Calculated properties

Within r2SCAN+rVV10, AgSbI4 in P2/m is found to have a density of 5.59 g/cm³, an energy above competing phases of 15 meV/atom and a cohesive energy of 2.28 eV/atom.

Within r2SCAN, trigonal Zr$_{3}$O in P-31m, No. 162 is found to have a density of 6.65 g/cm³, an energy above competing phases of 46 meV/atom, a cohesive energy of 6.45 eV/atom and a states at Fermi level of 0.69 per eV per atom.